DFT results

MACE-MPA-0 (machine-learned potential) run on LaNi2Al5 [Immm] finished: cell volume per atom = 17.2 Å³ per atom
HSE06+D3(BJ) run on C5H5I3GaN [P2_1/c] finished: calculated band gap Eg = 4.00 eV
LAK run on Hf2SnS3Se3 [P3m1] finished: calculated smallest direct gap = 1.777 eV
hybrid DFT (HSE06) run on BaCa2GaO4F [I4/mcm] finished: length of lattice vector a = 6.657 angstrom, lattice constant c = 11.15 angstrom, calculated density = 4.976 g/cc, nearest-neighbor distance averaged over all atoms = 2.134 angstrom, d_min(Ba–first shell) = 2.788 angstrom, d_max from Ba to its first coordination shell = 2.848 angstrom